Computed values

crystal & space group & functional & result \\
\hline
cesium potassium magnesium hydride (CsKMgH4) & Cmcm, #63 & r2SCAN meta-GGA & hole effective mass along [001] 1.1 mₑ; hole effective mass along [100] 1.5 mₑ; b-axis hole mass m_h,b 13 mₑ \\
Cs2MoBr4Cl2 & C2/m & r²SCAN+U+rVV10 & effective hole mass along the ab-plane normal 1.8 mₑ; hole effective mass along [100] 5.8 mₑ; b-axis hole mass m_h,b 16 mₑ \\
Cr2Se2IBr & Pmm2 & r²SCAN+rVV10 & b-axis hole mass m_h,b 0.099 mₑ; hole effective mass along [100] 2.7 mₑ; hole effective mass along [001] 4.3 mₑ \\
Y2NiCoO6 & P21/c & r²SCAN+U & m_h at 10° to the (001) plane normal 0.68 mₑ; b-axis hole mass m_h,b 1.4 mₑ; hole effective mass m_h* at 10° from [100] 2.0 mₑ \\
niobium iodide (NbI5) & P-1, #2 & r²SCAN+rVV10 & hole mass 23° off [110] 0.63 mₑ; hole effective mass m_h* at 14° from [100] 2.0 mₑ; m_h at 17° to the (001) plane normal 3.3 mₑ \\
C11H13N3O8 & P-1, #2 & r²SCAN+rVV10 & hole effective mass along [100] 1.5 mₑ; m_h* (4° from c) 22 mₑ \\
scandium tungsten nitride (ScWN3) & P2_1/m, #11 & r2SCAN meta-GGA & hole effective mass m_h* at 3° from [100] 1.1 mₑ; b-axis hole mass m_h,b 4.3 mₑ; m_h at 3° to the (001) plane normal 7.0 mₑ \\
potassium actinium chloride (KAc2Cl7) & R-3m, #166 & r²SCAN+rVV10 & valence-band hole effective mass within the ab plane 8.2 mₑ; hole effective mass along [001] 14 mₑ \\
sodium rhodium titanium oxide (Na2Rh2TiO6) & C2/m, #12 & r2SCAN meta-GGA & b-axis hole mass m_h,b 3.2 mₑ; hole effective mass m_h* at 8° from [100] 3.4 mₑ; m_h at 8° to the (001) plane normal 15 mₑ \\
indium titanium tantalum oxide (InTiTaO6) & P-31c, #163 & r2SCAN meta-GGA & valence-band hole effective mass within the ab plane 4.9 mₑ; hole effective mass along [001] 0.94 mₑ \\
barium silver magnesium fluoride (BaAgMgF6) & C2/m, #12 & r2SCAN meta-GGA & b-axis hole mass m_h,b 6.1 mₑ; hole effective mass along [100] 12 mₑ \\
copper cadmium vanadium oxide (CuCd2V2O8) & P-1, #2 & r2SCAN meta-GGA & hole mass 8° off [110] 7.1 mₑ; hole mass 18° off [10−1] 13 mₑ; hole mass 21° off [1−10] 38 mₑ \\
C4H22Cl3O10Pr & P-1, #2 & r²SCAN+rVV10 & hole effective mass along [100] 3.0 mₑ \\
NaNpO2(OH)2 & P212121 & r2SCAN meta-GGA & b-axis hole mass m_h,b 12 mₑ; hole effective mass along [001] 40 mₑ \\
LaSe2I2 & P-1, #2 & r²SCAN+rVV10 & hole effective mass m_h* at 5° from [100] 2.2 mₑ; hole mass 14° off [1−11] 4.3 mₑ; m_h at 23° to the (001) plane normal 6.5 mₑ \\
rubidium technetium fluoride (RbTcF5) & C2/c, #15 & r2SCAN meta-GGA & b-axis hole mass m_h,b 6.5 mₑ; hole effective mass along [100] 6.8 mₑ \\
Ca4N2HBr & R-3m & r2SCAN meta-GGA & valence-band hole effective mass within the ab plane 4.6 mₑ \\
potassium molybdenum fluoride (K2MoF5) & C2/c, #15 & r²SCAN+U & b-axis hole mass m_h,b 19 mₑ \\
yttrium bismuth iron oxide (YBi2FeO6) & R3, #146 & r²SCAN+U & valence-band hole effective mass within the ab plane 2.5 mₑ; hole effective mass along [001] 7.8 mₑ \\
TiNbO4 & P-1 & r²SCAN+U & hole mass 23° off [1−10] 2.8 mₑ; hole mass 19° off [110] 11 mₑ \\
CuS2O4P2F12 & Fdd2, #43 & r2SCAN meta-GGA & b-axis hole mass m_h,b 16 mₑ; hole effective mass along [100] 24 mₑ \\
KBS2 & R-3c, #167 & r2SCAN meta-GGA & valence-band hole effective mass within the ab plane 0.96 mₑ; hole effective mass along [001] 5.1 mₑ \\
BaFe2Cl8 & C2/c & r²SCAN+U+rVV10 & m_h at 6° to the (001) plane normal 2.3 mₑ; b-axis hole mass m_h,b 12 mₑ \\
BiOF & Pnma, #62 & r2SCAN meta-GGA & b-axis hole mass m_h,b 1.9 mₑ; hole effective mass along [100] 4.7 mₑ; hole effective mass along [001] 6.8 mₑ \\
GeNF & Cmc21 & r²SCAN+rVV10 & hole effective mass along [001] 0.77 mₑ; b-axis hole mass m_h,b 4.6 mₑ; hole effective mass along [100] 6.3 mₑ \\
RaSnB2O6 & R-3, #148 & r2SCAN meta-GGA & valence-band hole effective mass within the ab plane 4.3 mₑ; hole effective mass along [001] 8.4 mₑ \\
Ba4FePu3O12 & P-1 & r²SCAN+U & hole mass 6° off [101] 5.4 mₑ; hole mass 10° off [110] 7.3 mₑ; hole mass 10° off [011] 22 mₑ \\
Li2AgVCl6 & R3 & r²SCAN+U & valence-band hole effective mass within the ab plane 6.5 mₑ; hole effective mass along [001] 6.0 mₑ \\
C7H9N2O4P & P-1, #2 & r²SCAN+rVV10 & hole effective mass at 19° from the b axis 3.0 mₑ; hole effective mass m_h* at 10° from [100] 11 mₑ; m_h at 8° to the (001) plane normal 17 mₑ \\
radium palladium fluoride (RaPdF4) & Cmc2_1, #36 & r2SCAN meta-GGA & hole effective mass along [001] 3.1 mₑ \\
sodium thallium lanthanum fluoride (Na2TlLaF8) & Pmmm, #47 & r2SCAN meta-GGA & b-axis hole mass m_h,b 1.7 mₑ; hole effective mass along [100] 8.2 mₑ; hole effective mass along [001] 15 mₑ \\
C8H14F2O5 & P-1, #2 & r²SCAN+rVV10 & hole mass 12° off [1−10] 9.6 mₑ; hole mass 3° off [10−1] 16 mₑ \\